SCAN predicts that tetragonal TlGaBi2 (#123) has a V/N of 28.8 Å3/atom. PBE+D3(BJ) predicts that a 2D sheet of germanium has an average DOS within approximately ±0.2 eV of the Fermi level of 0.132 states/eV per atom.